## VCu2O3 (space group P2_1)
r²SCAN+U results
remark: the magnetic order is undecided
maximum on-site magnetic moment: 1.41 μB
magnetization: 0.17 T
energy gain of the FM state over the most stable alternative spin configuration: -29 meV per magnetic atom